Computed values

Compound	Space group	Theory	Remark	Energy of mixing from In2Ga2P3As and In2Ga2P3Sb in the Pmm2 structure [meV/atom]
In6Ga6P9SbAs2	Pm	HSEsol	doubtful: it includes the strain energy of another functional's geometry	2.193